Simulation summary

At the harmonic transition-state theory on r2SCAN+rVV10//rev-vdW-DF2 level, the reaction Ru(Me-amd)2(CO)2* → Ru(Me-amd)(CO)2* + Me-amd* on Al-terminated RuAl(100) precovered with 13.6 H per nm² (1.61 nm² cell, Me-amd: N,N'-dimethylacetamidinate) (remark: the same calculation in rev-vdW-DF2 missed its lab check on clean surfaces' barriers; the barrier may be far too high, as the path may not begin at the reactant's lowest pose; DFT didn't follow the whole path; may be too fast, as any rise to the separated fragments isn't counted) shows a log10 of the forward rate constant in s⁻¹ (200 °C) of 0.1, a log10 of the forward rate constant in s⁻¹ (300 °C) of 2.3 and a log10 of the forward rate constant in s⁻¹ (400 °C) of 3.9.

According to rev-vdW-DF2, an ordered monolayer of the alcohol C12H26O (R-OH → RO* + ½ H2, R = dodecyl) on bare Rh(111) substrate (4.6 molecules per nm², 2 per cell) (remark: not checked against measurements) has a reaction energy per molecule (from the uncoated surface and the gas, negative if favourable) of -1.25 eV, a reaction energy per area (from the uncoated surface and the gas, negative if favourable) of -5.7 eV/nm² and a work function of the uncoated surface of 5.46 eV.

According to r2SCAN with semicore states, an O atom (bonded to 1 In and 2 Ga at 1.88 to 2.13 Å) in amorphous mixed oxide of indium, gallium and zinc in the atomic proportions 2:3:1 (defect-free, quenched sample 5) (remark: such values missed their lab check; a learned potential made the glass) has a quadrupole coupling C_Q of ¹⁷O of 5.95 MHz.

According to RPBE//r2SCAN+rVV10, the reaction F(g) → F(surface) on Ag(100) slab, initially bare, with F surface coverage of 0.8 atoms per square nanometre (1.33 nm² cell) (remark: r2SCAN+rVV10 missed its lab check) has a mean reaction energy (from zero up to this coverage) of -3.31 eV.

At the rev-vdW-DF2//r2SCAN+rVV10 level, the reaction O-H* + ZrCp(NMe2)3 → O-Zr(C5H5)(NMe2)2* + HNMe2 (first ligand exchange) on Ge(100)-(2×1):OH,H with one OH and one H per dimer and the OH groups aligned along one side of the row (1.28 nm² cell) (remark: r2SCAN+rVV10 missed its lab check on barriers; no saddle was found; the barrier from the intact adsorbed state is unknown) shows an overall barrier (largest rise from any state to a later one, desorption included) of 0.67 eV.

At the LC-ωPBE-D3(BJ)/SMD//B3LYP-D4 level, the H3PO4-promoted aqueous-phase hydrolysis of the Si-O linkage in the Si(OH)3-OSi(OH)F2 cluster representing SiO2 (3 further explicit waters, etchant at 1 mol/L, associative path) (remark: this method missed its lab check) shows a log10 of the Eyring rate per bond in s⁻¹ (25 °C, 1 mol/L of etchant) of 0.3.

According to transition-state theory on ωB97M-V//r2SCAN+rVV10, the reaction O-H* + GaMe3 → O-GaMe2* + CH4 (first ligand exchange) on hydroxylated anatase-phase TiO2 (001), terminal OH site density 4.7 per nm² (1.28 nm² cell) (remark: r2SCAN+rVV10 missed its lab check on barriers) has a log10 of the rate of crossing the barrier in s⁻¹ (from the gas at 1 Torr, per free site, 100 °C) of 1.7, a log10 of the rate of crossing the barrier in s⁻¹ (from the gas at 1 Torr, per free site, 200 °C) of 1.2, a log10 of the rate of crossing the barrier in s⁻¹ (from the gas at 1 Torr, per free site, 300 °C) of 0.8, a log10 of the rate of crossing the barrier in s⁻¹ (from the gas at 1 Torr, per free site, 400 °C) of 0.6, a log10 of the rate constant of crossing the barrier in s⁻¹ (from the adsorbed state, 100 °C) of 3.6 and a log10 of the rate constant of crossing the barrier in s⁻¹ (from the adsorbed state, 200 °C) of 5.5.

According to HSE06 on r2SCAN geometries, an H atom (neighbours Zn at 1.64 Å (which has 2 O), Zn at 1.71 Å (3 O); nearest O at 2.79 and 3.03 Å) at an O vacancy holding one H (charge 0; as H on metal; the missing O was bonded to 2 Ga and 1 Zn; nearest metals Zn at 1.6 Å, Ga at 1.9 Å, Ga at 2.7 Å, Zn at 2.8 Å and Zn at 3.6 Å) in low-density non-crystalline InGaZnO4 (mass density 5.24 g/cm³) (remark: a learned potential made the glass; this form is never the stable one in HSE06) has a net s spin on the atom (in its PAW sphere) of 0.018 electrons.

At the RPBE//r2SCAN+rVV10 level, the reaction O(surface) + Cl2(g) → 2 Cl(surface) + 1/2 O2(g) on initially bare m-WO3(001) at an oxygen replacement density of 3.7 nm⁻², with 2 Cl taking the place of each O (1.08 nm² cell) (remark: not checked against measurements) shows a mean reaction energy (from zero up to this coverage) of 0.87 eV.

At the HSE level, an O vacancy with added 2 H near the interface of amorphous Al2O3 on amorphous SiO2 (0.5 Å into the amorphous SiO2 from interface 1) (remark: one site in one model; this method missed its lab check) shows an isotropic Al-27 hyperfine coupling of the atom with the most spin (charge state -1) of 589.4 MHz.

At the HISS level, a Se vacancy near the interface of amorphous Al2O3 on monolayer WSe2 (1.5 Å into the monolayer WSe2 from interface 2, at a site bonded to 3 W) (remark: one site in one model; the same calculation in HSE06 missed its lab check) shows a transition level above valence band of monolayer WSe2 (0/-1) of 1.09 eV.

According to HSE06 on r2SCAN geometries, an O atom (bonded to 1 In and 2 Ga; 3.81 Å from the defect) at interstitial H (charge -1; as H on metal; nearest metals In at 1.8 Å, Ga at 2.3 Å, Ga at 2.5 Å, In at 3.0 Å and In at 3.1 Å) in amorphous In-Ga-O with In:Ga = 1:2 (remark: such values missed their lab check; a learned potential made the glass; usually not the lowest form at this charge) has a quadrupole coupling C_Q of ¹⁷O of -5.59 MHz.